Computed values

formula	space group	system	method	remark	result
Ru(0001) surface covered by disordered RuO2 with 3.8 OH/nm² (Ru native-oxide model)	-	reaction MoOCl4 → MoOCl3* + Cl*, in-plane cell area 1.57 nm²	r2SCAN+rVV10	a structure isn't fully relaxed; one patch of a glass that a learned potential made	d_TS(Mo–Cl) of the bond cleaved in the reaction 3.23 Å; lower limit of the transition-state imaginary frequency 25 1/cm
initially bare m-HfO2(-111) at an oxygen replacement density of 5.3 nm⁻², with 2 Cl taking the place of each O	-	reaction O(surface) + Cl2(g) → 2 Cl(surface) + 1/2 O2(g), 1.31 nm² slab cell	rev-vdW-DF2//r2SCAN+rVV10	not checked against measurements; a rebuilt layer, which a real surface needn't reach	mean ΔE_rxn from zero up to this coverage -0.23 eV
p(2×2) asymmetric-dimer reconstruction of clean Si(100)	-	O atom (in C4H10AlO; bonded to C and Al, and to Si of the surface) of reacted AlMe2(OiPr) (split into C4H10AlO (on Si) and CH3 (on Si)), adsorption density 0.85 nm⁻²	HSE06 ΔSCF on r2SCAN+rVV10 geometries	not checked against measurements; other products may be lower	chemical shift ΔE_b of the O 1s photoelectron line, taking O attached to C and Al in gas-phase AlMe₂(OiPr) as zero 1.39 eV
the gas-phase dissociative electron attachment e⁻ + SeO2F → SeO2 + F⁻	-	-	CCSD(T)//ωB97X-D3(BJ)	not checked against measurements	thermodynamic threshold energy at 0 K -1.66 eV
α-quartz SiO2	-	boron–aluminum defect pair (B_{Si}–Al_{Si}), spin-1/2 center with charge -1 and roughly C1 symmetry	PBEsol on HSE06 geometries	HSE06, which gave the structure, may spread the hole too far	N↑ − N↓ summed over all Al atoms 0.00 electrons; N↑ − N↓ summed over all B atoms -0.01 electrons; N↑ − N↓ summed over all O atoms 1.01 electrons; N↑ − N↓ summed over all Si atoms 0.00 electrons
Zr3In	No. 221	r2SCAN-optimized geometry	r2SCAN with spin–orbit coupling	-	specific Sharvin conductance, (001) plane 0.502 ×10¹⁵ S/m²; specific Sharvin conductance, (110) plane 0.508 ×10¹⁵ S/m²; specific Sharvin conductance, (111) plane 0.490 ×10¹⁵ S/m²
clean Ge(001)-(2×1) surface	-	reaction Sn (second layer) + Ge (top layer) → Sn (top layer) + Ge (second layer) (direct exchange between the top two layers; the two bonded atoms swap places directly, with no adatom or vacancy to help), in-plane supercell area 2.56 nm²	r2SCAN+rVV10	a bare dimer is flat rather than buckled in some state; a structure isn't fully relaxed; its electronic state is in doubt	ZPE contribution to the activation energy -0.02 eV
2H-WS2	P63/mmc	Hf on W's site	r2SCAN+rVV10	the spin is unsure	unpaired electron count at charge 0 0.0; unpaired electron count at charge -1 1; unpaired electron count at charge -2 0.0; μ_Hf in the PAW sphere at defect charge state q = -1 0.07 Bohr magnetons
O–Ne pair (neutral atoms, isolated)	-	different orbitals for different spins, lowest state found	scalar-relativistic Hartree-Fock	unlike r2SCAN's	N↑ − N↓ at 0.4 Å separation 4; N↑ − N↓ at 0.5 Å separation 4; N↑ − N↓ at 0.6 Å separation 2
gaseous Rh(MeCp)(cod)	-	cod: 1,5-cyclooctadiene	PBE0-D3(BJ)	-	d_min(Rh-C), central atom to ligand 2.097 Å; d_max(Rh-C), center to ligand 2.271 Å; IAO net atomic charge on the central rhodium atom 0.72 e; net atomic charge of the central rhodium atom by Bader partitioning 0.48 e
amorphous indium-zinc oxide (1:3 In:Zn)	-	Zn atom (neighbours O at 1.97, 1.98 and 2.03 Å; H at 1.68 Å; nearest metal Zn at 2.91 Å; 1.68 Å from the defect) at an O vacancy holding one H (charge +1; as H on metal; the missing O was bonded to 1 In and 3 Zn; nearest metals Zn at 2.0 Å, Zn at 2.0 Å, In at 2.4 Å, Zn at 2.4 Å and Zn at 3.2 Å)	r²SCAN	not checked against measurements; a learned potential made the glass; without the cell's charged background, about 0.2 eV higher per unit of positive charge; with the core hole its sign may differ	initial-state contribution to the Zn 1s binding energy shift from the average over Zn atoms in the defect-free film 0.73 eV; initial-state zinc 1s core-electron binding energy minus that of the same atom without the defect 0.60 eV
TaCl3(ads) → TaCl2(ads) + Cl(ads) on Al-terminated Al3Ta(110)	-	-	harmonic transition-state theory on optB88-vdW//rev-vdW-DF2	the same calculation in rev-vdW-DF2 missed its lab check on barriers	base-10 logarithm of the forward reaction rate constant in s⁻¹ at 200 °C 9.2; base-10 logarithm of the forward reaction rate constant in s⁻¹ at 300 °C 9.8; base-10 logarithm of the forward reaction rate constant in s⁻¹ at 400 °C 10.3; log10(k_rev/s⁻¹) at 300 °C, per site at unit coverages 9.3; log10 of the reactive uptake coefficient per gas-surface collision at T = 300 °C 0.0